Computed values

| Formula | Symmetry | Method | Energy of mixing ΔE_mix (reference states: Au₂P₃ and Au₂As₃, both in space group C2/m) [meV/atom] |
|---|---|---|---|
| Au₄AsP₅ | Cm, no. 8 | PBEsol | -13.85 |